Computed values

When the sodium barium titanium selenide Na$_2$BaTiSe$_4$ (Fddd) (spin-unpolarized) is calculated with DFT (PBE), the ΔE$_f$ is -1.39 eV per atom.